Calculated properties

| Crystal | Case | Functional | Result |
|---|---|---|---|
| bare Cu(111) | reaction Rh(acac)3 → C15H20O6Rh* + H* (by C-H scission; Rh(acac)3 = tris(acetylacetonato)rhodium), 1.48 nm² cell | r²SCAN+rVV10 | Bader partial charge on the reacting Cu atom in the transition-state structure 0.15 e; Bader partial charge on the reacting C atom in the transition-state structure -0.11 e; Bader partial charge on the reacting H atom in the transition-state structure -0.10 e |
| Cu2O(100) with 5.6 bridging OH per nm² (a model of copper's native oxide) | reaction Ru(EtCp)2 → C14H17Ru* + H* (by C-H scission, and then H2O leaves to the gas; Ru(EtCp)2 = bis(ethylcyclopentadienyl)ruthenium) at a full inhibitor layer of 3-hexyne (bound by hexyne + H* → C6H11*; 2.8 per nm²), less one molecule per cell,, 1.43 nm² cell | r²SCAN+rVV10 | Bader partial charge on the reacting Cu atom in the transition-state structure 0.56 e; Bader partial charge on the reacting O atom in the transition-state structure -1.18 e; Bader partial charge on the reacting C atom in the transition-state structure -0.43 e; Bader partial charge on the reacting H atom in the transition-state structure 0.47 e |